Calculated properties

## a single Pd adatom at an A step (with a square microfacet) of Ag(111)
transition-state theory on PBEsol with r2SCAN+rVV10's prefactor results
remark: the same calculation in r2SCAN+rVV10 missed its lab check on barriers
rate constant k(25 °C) per path for hops along the step's lower edge: 16000 s⁻¹
rate constant k(100 °C) per path for hops along the step's lower edge: 730000 s⁻¹
rate constant k(250 °C) per path for hops along the step's lower edge: 5.8e+07 s⁻¹
rate constant k(400 °C) per path for hops along the step's lower edge: 6.6e+08 s⁻¹

## adsorbed Bi monomer at a type-B step (triangular microfacet) on Ru(0001)
transition-state theory on RPBE with PBEsol's prefactor results
remark: the same calculation in r2SCAN+rVV10 missed its lab check on barriers
rate constant k(25 °C) per path for hops along the step's lower edge: 210000 s⁻¹
rate constant k(100 °C) per path for hops along the step's lower edge: 4.7e+06 s⁻¹
rate constant k(250 °C) per path for hops along the step's lower edge: 1.7e+08 s⁻¹
rate constant k(400 °C) per path for hops along the step's lower edge: 1.2e+09 s⁻¹

## stepped Ir(100) surface with a single Zn adatom at a close-packed step
transition-state theory on r2SCAN+rVV10 results
remark: this method missed its lab check on barriers
rate constant k(25 °C) per path for hops along the step's lower edge: 500 s⁻¹
rate constant k(100 °C) per path for hops along the step's lower edge: 51000 s⁻¹
rate constant k(250 °C) per path for hops along the step's lower edge: 9.8e+06 s⁻¹
rate constant k(400 °C) per path for hops along the step's lower edge: 1.8e+08 s⁻¹

## stepped Pt(100) surface with a single Hf adatom at a close-packed step
transition-state theory on r2SCAN+rVV10 results
remark: this method missed its lab check on barriers; the adatom is metastable, as it's lower once it enters or rearranges the surface; the program warned about an electronic state
rate constant k(25 °C) per path for hops along the step's lower edge: 0.0036 s⁻¹
rate constant k(100 °C) per path for hops along the step's lower edge: 3.6 s⁻¹
rate constant k(250 °C) per path for hops along the step's lower edge: 9500 s⁻¹
rate constant k(400 °C) per path for hops along the step's lower edge: 750000 s⁻¹

## Rh monomer at an A step (square microfacet) on Au(111)
transition-state theory on r2SCAN+rVV10 results
remark: this method missed its lab check on barriers; the adatom is metastable, as it's lower once it enters or rearranges the surface
rate constant k(25 °C) per path for hops along the step's lower edge: 19 s⁻¹
rate constant k(100 °C) per path for hops along the step's lower edge: 3600 s⁻¹
rate constant k(250 °C) per path for hops along the step's lower edge: 1.4e+06 s⁻¹
rate constant k(400 °C) per path for hops along the step's lower edge: 3.8e+07 s⁻¹

## stepped Rh(100) surface with a single Pd adatom at a close-packed step
transition-state theory on PBEsol results
remark: the same calculation in r2SCAN+rVV10 missed its lab check on barriers
rate constant k(25 °C) per path for hops along the step's lower edge: 1500 s⁻¹
rate constant k(100 °C) per path for hops along the step's lower edge: 120000 s⁻¹
rate constant k(250 °C) per path for hops along the step's lower edge: 1.7e+07 s⁻¹
rate constant k(400 °C) per path for hops along the step's lower edge: 2.7e+08 s⁻¹

## Cu monomer at an A step (square microfacet) on Zn(0001)
transition-state theory on RPBE with r2SCAN+rVV10's prefactor results
remark: the same calculation in r2SCAN+rVV10 missed its lab check on barriers; the adatom is metastable, as it's lower once it enters or rearranges the surface
rate constant k(25 °C) per path for hops along the step's lower edge: 4.8e+07 s⁻¹
rate constant k(100 °C) per path for hops along the step's lower edge: 4.6e+08 s⁻¹
rate constant k(250 °C) per path for hops along the step's lower edge: 6e+09 s⁻¹
rate constant k(400 °C) per path for hops along the step's lower edge: 2.5e+10 s⁻¹

## Rh monomer at an A step (square microfacet) on Re(0001)
transition-state theory on PBEsol with r2SCAN+rVV10's prefactor results
remark: the same calculation in r2SCAN+rVV10 missed its lab check on barriers
rate constant k(25 °C) per path for hops along the step's lower edge: 1e-07 s⁻¹
rate constant k(100 °C) per path for hops along the step's lower edge: 0.00090 s⁻¹
rate constant k(250 °C) per path for hops along the step's lower edge: 29 s⁻¹
rate constant k(400 °C) per path for hops along the step's lower edge: 9000 s⁻¹

## stepped V(110) surface with a single Co adatom at a close-packed step
transition-state theory on r2SCAN+rVV10 with PBEsol's prefactor results
remark: this method missed its lab check on barriers; the adatom is metastable, as it's lower once it enters or rearranges the surface; functionals disagree on its spin
rate constant k(25 °C) per path for hops along the step's lower edge: 4.2e+07 s⁻¹
rate constant k(100 °C) per path for hops along the step's lower edge: 3.9e+08 s⁻¹
rate constant k(250 °C) per path for hops along the step's lower edge: 4.9e+09 s⁻¹
rate constant k(400 °C) per path for hops along the step's lower edge: 2e+10 s⁻¹

## adsorbed Mg monomer at a type-B step (triangular microfacet) on Al(111)
transition-state theory on r2SCAN+rVV10 results
remark: this method missed its lab check on barriers
rate constant k(25 °C) per path for hops along the step's lower edge: 4.1e+07 s⁻¹
rate constant k(100 °C) per path for hops along the step's lower edge: 3.9e+08 s⁻¹
rate constant k(250 °C) per path for hops along the step's lower edge: 5.2e+09 s⁻¹
rate constant k(400 °C) per path for hops along the step's lower edge: 2.2e+10 s⁻¹

## a single Al adatom at an A step (with a square microfacet) of Ni(111)
transition-state theory on RPBE results
remark: the same calculation in r2SCAN+rVV10 missed its lab check on barriers
rate constant k(25 °C) per path for hops along the step's lower edge: 3.4e+06 s⁻¹
rate constant k(100 °C) per path for hops along the step's lower edge: 6e+07 s⁻¹
rate constant k(250 °C) per path for hops along the step's lower edge: 1.6e+09 s⁻¹
rate constant k(400 °C) per path for hops along the step's lower edge: 9.8e+09 s⁻¹

## adsorbed W monomer at a type-B step (triangular microfacet) on Mg(0001)
transition-state theory on PBEsol with r2SCAN+rVV10's prefactor results
remark: the same calculation in r2SCAN+rVV10 missed its lab check on barriers; the adatom is metastable, as it's lower once it enters or rearranges the surface; functionals disagree on its spin; the prefactor is assumed, and may be tenfold off
rate constant k(25 °C) per path for hops along the step's lower edge: 2.4e+10 s⁻¹
rate constant k(100 °C) per path for hops along the step's lower edge: 5.2e+10 s⁻¹